Compound; Symmetry; System; lab value; Method; Remark; Result
orthorhombic ZnGeN2; Pna21; (100) surface, 5.4 Å film; -; LDA; doubtful: it includes the strain energy of another functional's geometry; surface energy 1.93 J/m2
Mn6Ga2CN; P4/mmm, tetragonal; -; -; r2SCAN; -; "density of states within about 0.4 eV of the Fermi level 0.616 states/eV per atom; spin polarisation near the Fermi level -36.90 %; largest spin moment on one atom 3.034 μB"
PbSi2Ge3; P3m1, trigonal; -; -; PET-OMat-S (machine-learned potential); -; "shear modulus (Hill average) 28.60 GPa; Young's modulus (Hill average) 72.57 GPa; elastic constant C11 91.16 GPa; elastic constant C12 28.42 GPa; elastic constant C13 33.74 GPa; elastic constant C33 97.55 GPa"
InSc2N3; P-3m1, trigonal; (10-10) facet, 5.6 Å slab; -; PET-OMAD-S (machine-learned potential); -; surface energy 2.75 J/m2
ordered Cd0.25Hg0.75Se0.125S0.125Te0.75; R3m, rhombohedral; -; -; Stillinger-Weber (force field); -; "shear modulus (Hill average) 17.19 GPa; Young's modulus (Hill average) 45.84 GPa; elastic constant C11 71.02 GPa; elastic constant C12 35.18 GPa; elastic constant C13 31.81 GPa; elastic constant C33 72.84 GPa"
rutile vanadium dioxide; P42/mnm, tetragonal; -; formation enthalpy -713 kJ/mol, or -2.46 eV/atom (tetragonal); revPBE; doubtful: it includes the strain energy of another functional's geometry; formation energy -2.28 eV/atom
CoCu2; I4/mmm, tetragonal; -; -; PET-OMat-S (machine-learned potential); without LO-TO splitting; highest zone-center phonon 241 cm-1
alpha-quartz silica; P3221, trigonal; (0001) facet, 5.5 Å slab; SiO2 (amorphous): ionisation energy 9.4 eV; LDA; -; ionization potential 8.51 eV